Computed values

Crystal, Case, Functional, Remark, "Core-level Cu 2p3/2 binding energy (from the Fermi level, calibrated to one measured line) [eV]", Core-level Cu 2p3/2 binding-energy shift (relative to the substrate's own line) [eV]
bare Cu(110) slab, "surface Cu atom (bonded to 7 Cu, and to N of the adsorbate; 0.1 Å above the adsorbate-free surface's top heavy atom; one of 2 alike) beside the adsorbed product of the step NH3 → NH2* + H* (NH3 dissociates at a bond to H), coverage 0.93 per nm²", PBEsol ΔSCF on r2SCAN+rVV10 geometries, the product may have lower forms, 932.33, -0.48